hexagonal La2O3 (space group P-3m1), Y on La's site next to a vacancy of O by DFT (r2SCAN) => pairing energy for Y_La[0] + V_O[2+] -> (Y_La–V_O)[2+] (positive if bound) 0.35 eV, pairing energy for Y_La[0] + V_O[+] -> (Y_La–V_O)[+] (positive if bound) 0.16 eV, pairing energy for Y_La[0] + V_O[0] -> (Y_La–V_O)[0] (positive if bound) 0.12 eV, pairing energy for Y_La[0] + V_O[2-] -> (Y_La–V_O)[2-] (positive if bound) -0.15 eV
4H-SiC (space group P63mc), O on C's site next to Si on C's site by hybrid DFT (HSE06) => pairing energy for p-type limit, E_F = E_v (positive if bound) -0.19 eV, pairing energy for E_F = E_v + E_g/2 (positive if bound) 0.11 eV, pairing energy for n-type limit, E_F = E_c (positive if bound) 1.42 eV, pairing energy for neutral pair from neutral constituents (positive if bound) 1.42 eV